Calculated properties

According to GGA-PBEsol, otavite (cadmium carbonate) (ε_[0001] = +1.5%, uniaxial) has a strain energy of 0.415 meV/atom and an axial stress under uniaxial loading (tensile positive) of 0.838 GPa. At the GGA-PBEsol level, In [I4/mmm] (+3% uniaxial strain along [100]) (remark: doubtful) shows a strain energy of -0.007 meV/atom. According to PET-MAD-S 1.6 (machine-learned potential), quartz (silica) [No. 152] (ε_[0001] = +3.6%, uniaxial) has a strain energy of 5.100 meV/atom and an axial stress under uniaxial loading (tensile positive) of 3.561 GPa. According to PET-MAD-S 1.6 (machine-learned potential), zinc-blende boron arsenide (ε_[111] = +1.2%, uniaxial) has a strain energy of 1.833 meV/atom and an axial stress under uniaxial loading (tensile positive) of 3.597 GPa. At the PET-OMat-S (machine-learned potential) level, AlBP2 [P3m1] (+3% uniaxial strain along [1-100], other dimensions held) shows a strain energy of 8.096 meV/atom and an axial stress under uniaxial loading (tensile positive) of 5.230 GPa. According to LAK, fluorite-type strontium chloride [No. 225] ((001) plane strained biaxially by +2%) has a strain energy of 5.330 meV/atom and a mean biaxial stress (tension positive) of 1.648 GPa. At the rigid-ion Morse (force field) level, ZnMgO2 [No. 156] ((0001) plane strained biaxially by +1%) shows a strain energy of 1.036 meV/atom and a mean biaxial stress (tension positive) of 1.337 GPa. At the LDA level, C (carbon) [No. 166] ((0001) plane strained biaxially by -1.2%) shows a strain energy of 11.14 meV/atom and a mean biaxial stress (tension positive) of -16.27 GPa. At the MACE-MPA-0 (machine-learned potential) level, alpha-nickel(II) sulfide [No. 194] (ε_[1-100] = -0.8%, uniaxial) shows a strain energy of 0.236 meV/atom and an axial stress under uniaxial loading (tensile positive) of -0.723 GPa. According to PET-MAD-S 1.6+D3(BJ) (machine-learned potential), rock-salt strontium oxide ((111) plane strained biaxially by -0.5%) has a strain energy of 0.565 meV/atom and a mean biaxial stress (tension positive) of -1.003 GPa. According to PET-OMat-S (machine-learned potential), fluorite-type NbH2 [Fm-3m] (-2.4% uniaxial strain along [001]) has a strain energy of 2.595 meV/atom and an axial stress under uniaxial loading (tensile positive) of -4.180 GPa. According to GGA-PBEsol, BN [F-43m] (-3% uniaxial strain along [110]) has a strain energy of 15.99 meV/atom and an axial stress under uniaxial loading (tensile positive) of -29.68 GPa. At the PBE+D3(BJ) level, NaCl (sodium chloride) (ε_[110] = -0.8%, uniaxial) shows a strain energy of 0.165 meV/atom and an axial stress under uniaxial loading (tensile positive) of -0.300 GPa. According to LAK, ceria (CeO2) [No. 225] (ε_[111] = -1%, uniaxial) has a strain energy of 0.619 meV/atom and an axial stress under uniaxial loading (tensile positive) of -1.313 GPa. At the SevenNet-0 (machine-learned potential) level, rock-salt magnesium sulfide [No. 225] (ε_[001] = +1%, uniaxial) shows a strain energy of 0.357 meV/atom and an axial stress under uniaxial loading (tensile positive) of 0.630 GPa. According to PET-MAD-S 1.6 (machine-learned potential), B3 aluminum phosphide ((001) plane strained biaxially by +1.2%) has a strain energy of 2.264 meV/atom and a mean biaxial stress (tension positive) of 1.445 GPa. At the MEAM (force field) level, Li [Fm-3m] (+1.2% biaxial strain in the (110) plane) shows a strain energy of 0.498 meV/atom and a mean biaxial stress (tension positive) of 0.310 GPa. At the r²SCAN level, GaSb (gallium antimonide) ((001) plane strained biaxially by -1.2%) shows a strain energy of 2.340 meV/atom and a mean biaxial stress (tension positive) of -1.108 GPa. According to LDA, 2H-zinc sulfide ((0001) plane strained biaxially by +0.75%) has a strain energy of 0.951 meV/atom and a mean biaxial stress (tension positive) of 1.258 GPa. According to r2SCAN+D4, Zn2SeTe [P-4m2] (-2.4% biaxial strain in the (001) plane) has a strain energy of 7.618 meV/atom and a mean biaxial stress (tension positive) of -2.072 GPa. At the PBE+D3(BJ) level, Al2PSb [No. 115] (ε_[100] = +2%, uniaxial) shows a strain energy of 2.910 meV/atom and an axial stress under uniaxial loading (tensile positive) of 1.906 GPa. According to GGA-PBEsol, hexagonal lanthanum oxide ((0001) plane strained biaxially by +2.4%, remaining dimensions unchanged) has a strain energy of 17.86 meV/atom and a mean biaxial stress (tension positive) of 7.323 GPa. At the PBE+D3 level, berndtite (tin disulfide) [No. 164] ((0001) plane strained biaxially by -0.5%) shows a strain energy of 0.538 meV/atom and a mean biaxial stress (tension positive) of -0.744 GPa. At the PET-OMAD-S (machine-learned potential) level, Ti (titanium) [No. 191] (ε_[1-100] = +0.5%, uniaxial) shows a strain energy of 0.184 meV/atom and an axial stress under uniaxial loading (tensile positive) of 0.761 GPa.